DFT results

LaPt [Cmcm]
functional: DFT (r2SCAN)
elastic constant (C11): 120 GPa
elastic constant (C12): 68.7 GPa
elastic constant (C13): 75.6 GPa
elastic constant (C22): 111 GPa
elastic constant (C23): 86.3 GPa
elastic constant (C33): 114 GPa

Ni2Co3Te3O16 [Cm]
functional: r2SCAN+U
elastic constant (C11): 253 GPa
elastic constant (C12): 78.1 GPa
elastic constant (C13): 59.5 GPa
elastic constant (C22): 289 GPa
elastic constant (C23): 63.2 GPa
elastic constant (C33): 130 GPa

Ta2MoSeS5 [Cm]
functional: r2SCAN+rVV10
elastic constant (C44): 12.1 GPa
elastic constant (C55): 13.4 GPa
elastic constant (C66): 72.2 GPa
elastic constant (C15): -3.3 GPa
elastic constant (C25): 3.6 GPa
elastic constant (C35): -0.4 GPa

rock-salt thallium chloride
functional: r2SCAN+rVV10
elastic constant (C11): 56.3 GPa
elastic constant (C12): 9.1 GPa
elastic constant (C44): 1.8 GPa

orthorhombic barium bromide
functional: r2SCAN+rVV10
elastic constant (C44): 9.4 GPa
elastic constant (C55): 12.6 GPa
elastic constant (C66): 18.7 GPa

Rh3AgZn4 [P4/mmm]
functional: DFT (r2SCAN)
elastic constant (C11): 215 GPa
elastic constant (C12): 140 GPa
elastic constant (C13): 129 GPa
elastic constant (C33): 221 GPa
elastic constant (C44): 86.2 GPa
elastic constant (C66): 105 GPa

RbCrUO6(OH)·H2O [P21/c]
functional: DFT (r2SCAN)
elastic constant (C46): 1.7 GPa

BaYMn2O5 [P4/nmm]
functional: r2SCAN+U
elastic constant (C11): 337 GPa
elastic constant (C12): 92.0 GPa
elastic constant (C13): 63.0 GPa
elastic constant (C33): 175 GPa
elastic constant (C44): 55.6 GPa
elastic constant (C66): 57.5 GPa